Compound  Space group  Case  Method  Remark  Result
Ba2MnZn2As2O2  I4/mmm  -  optB88-vdW  -  magnetic moment 0.52 μ_B/atom
NiYB2  Amm2, no. 38  [100] axis strained uniaxially by +0.75%  SCAN+rVV10  -  volume 13.6 Å^3/atom
AgYNa2I6  R3, no. 146  -  hybrid DFT (HSE06)  doubtful  electron effective mass m* 1.27 mₑ
GaPtLaZn2  I4mm, no. 107  -  DFT (PBEsol)  -  wavenumber of the lowest-lying optical phonon at the Brillouin zone centre (negative if imaginary) 56.02 1/cm